DFT results

crystal & system & theory & remark & result \\
\hline
hydroxylated anatase TiO$_{2}$(001) (4.7 terminal OH per nm²) with adsorbed SiCl$_{2}$ & adsorbed without dissociation, 0.78/nm² & r2SCAN+rVV10 & the gap nearly closes, so it's sensitive to the cell and method; the real surface's reconstruction is left out; a bond of the surface opens & closest bonding distance of adsorbate Si to surface O 1.63 Å; maximum change in Si–Cl bond length upon adsorption -0.049 Å \\
SiCl$_{2}$ adsorption on OH- and H-covered Si(100)-2×1, one OH and one H per dimer, all OH on the same side of the row & adsorbed without dissociation, 0.85/nm² & r2SCAN+rVV10 & at best metastable, as a reacted form is lower in r2SCAN+rVV10 & closest bonding distance of adsorbate Si to surface O 1.88 Å; shortest H···Cl hydrogen-bond distance (surface O-H donor) 2.38 Å; maximum change in Si–Cl bond length upon adsorption 0.107 Å \\
SiCl$_{2}$ adsorbed on the α-quartz SiO$_{2}$ (0001) surface (9.7 geminal silanols nm⁻²) & adsorbed without dissociation, 0.70/nm² & r2SCAN+rVV10 & - & closest bonding distance of adsorbate Si to surface O 1.97 Å; shortest H···Cl hydrogen-bond distance (surface O-H donor) 2.17 Å; maximum change in Si–Cl bond length upon adsorption 0.099 Å \\
adsorbed SiH$_{2}$I$_{2}$ on hydroxylated hexagonal-phase La$_{2}$O$_{3}$(0001) with a hydroxyl density of 10.0 OH nm⁻² & adsorbed without dissociation, 0.83/nm² & r2SCAN+rVV10 & partly dissociated, with a bond stretched by over 18%; distant slab atoms move, so it may depend on the cell's size; one of several forms of this termination; the surface is metastable, as it has a lower form; at best metastable, as a reacted form is lower in r2SCAN+rVV10; a bond of the surface opens & closest bonding distance of adsorbate Si to surface O 1.70 Å; shortest H···I hydrogen-bond distance (surface O-H donor) 2.64 Å; maximum change in I–Si bond length upon adsorption 0.493 Å; maximum change in Si–H bond length upon adsorption 0.024 Å \\